derived from Eliashberg theory (on r²SCAN's linear response, with PBEsol's spin-orbit correction) gives Ta5Se2 (I4/mmm) a superconducting thermodynamic critical field Bc at T = 0 K of 55 mT.